[LDA] trigonal Sc3GaAl2N6 [P-3m1, No. 164]: electron effective mass = 0.39 m_e
[PBEsol] trigonal MgCa2F6 [P-31m, No. 162], under uniaxial strain of -1.5% in the [0001] direction (remark: without LO-TO splitting): highest zone-center phonon = 428 cm-1
[LDA] monoclinic HfTeSe4 [C2/m, No. 12]: volume = 24.8 Å³/atom
[PET-OMAD-S (machine-learned potential)] orthorhombic NaPS3 [Immm, No. 71]: formation energy = -0.55 eV/atom
[HSE06] cubic Y2Ir6B [Fm-3m, No. 225]: formation energy = -0.79 eV/atom
[DD-RSH-CAM] trigonal CsPbIrH6 [P3m1, No. 156], at the lattice parameters of RbPbIrH6: computed band gap = 3.70 eV
[r²SCAN] GeSi3 [P-6m2], -3% biaxial strain in the (0001) plane: energy relative to the unstrained cell = 28.71 meV/atom, mean in-plane stress, positive in tension = -7.714 GPa
[HSE06] trigonal Co2Ga2Ge [P-3m1, No. 164]: density of states within about 0.2 eV of the Fermi level = 0.431 states/eV per atom, shear modulus (Hill average) = 80.26 GPa, Young's modulus (Hill average) = 207.8 GPa, elastic constant C11 = 271.8 GPa, elastic constant C12 = 128.2 GPa, elastic constant C13 = 102.1 GPa